First-principles data

Task: estimate the rev-vdW-DF2//r²SCAN+rVV10 result for CO2 adsorbed on α-cristobalite SiO2(101) with 4.9 Si-CH3 per nm² (coverage 0.61 per nm², reacted: C2H3O2 (with CH3 from the surface, on Si)) (remark: not checked against measurements; other products may be lower).
Answer: energy of reactive adsorption from the gas phase, negative for exothermic adsorption -0.75 eV

Task: estimate the ωB97M-V//r²SCAN+rVV10 result for Si(OEt)4 adsorbed on bare Si(100), with buckled dimers (p(2×2)) (coverage 0.85 per nm², reacted: split into SiC6H15O3 (on Si) and C2H5O (on Si), 1 Si-O and 1 C-H bonds opened and 1 Si-H bond formed) (remark: the same calculation in r2SCAN+rVV10 missed its lab check; other products may be lower).
Answer: energy of reactive adsorption from the gas phase, negative for exothermic adsorption -2.69 eV